[r2SCAN+rVV10] NiO(100), starting from the clean surface, with 0.7 O per nm² each exchanged for 2 Cl, periodic surface cell, 1.38 nm² in area (remark: from a provisional projection): ⟨ICOHP⟩ of Cl–Ni bonds, added Cl bound to 4 Ni = -1.35 eV, ⟨ICOBI⟩(Cl–Ni), added Cl, CN_Ni = 4 = 0.19